DFT results

* polar orthorhombic (Pca21) Hf0.5Zr0.5O2 with Sc on 18.8% of the cation sites and compensating vacancies on 4.69% of the O sites, stress-free, one quasi-random Hf13Zr13Sc6O61 cell, single domain, axis 1 the long one and 3 along the polarization as counted from fluorite: DFT-PBEsol (remark: not checked against measurements; the polar phase is strongly distorted; a more distorted form of the stress-free polar phase is lower) piezoelectric constant e31 0.87 C/m², piezoelectric constant e32 -0.65 C/m², piezoelectric constant e15 0.38 C/m², piezoelectric constant e24 0.98 C/m²
* polar orthorhombic (Pca2_1) HfO2, Y on 12.5% of cation sites, Si on 6.25% of cation sites, compensating O vacancies on 3.12% of O sites, no applied stress, random alloy modelled by one Hf26Y4Si2O62 SQS, single-domain, axis convention: 1 the longest axis, 3 parallel to P on the fluorite-referenced branch: DFT-HSE06 (remark: not checked against measurements; the polar phase is strongly distorted) piezoelectric constant e31 -2.14 C/m², piezoelectric constant e32 -2.07 C/m², piezoelectric constant e15 -0.08 C/m², piezoelectric constant e24 0.81 C/m²